First-principles data

monoclinic Ta₂W₂SSe₇ in Pm, No. 6, neutral Se monovacancy (VSe) (site 7 of 7), supercell size: 24 atoms by vdW-DF-cx → density of states within about 0.4 eV of the Fermi energy 0.471 states/eV per atom
HfPd6Ag in P4/mmm, Au substituting for Ag, 1 in 4 by DFT-PBEsol → density of states within about 0.4 eV of the Fermi energy 0.803 states/eV per atom
SrYGa4 in I-4m2, (100) surface, 6.3 Å film by DFT-PBEsol → surface formation energy 1.09 J/m2
V3Mn2Al2 in R-3m, (10-11) surface, 3.5 Å film by DFT-r2SCAN (remark: doubtful) → vacuum work function 4.02 eV